ScInN2 (R-3m), -0.75% biaxial strain in the (0001) plane by PBE → calculated electronic band gap 1.8 eV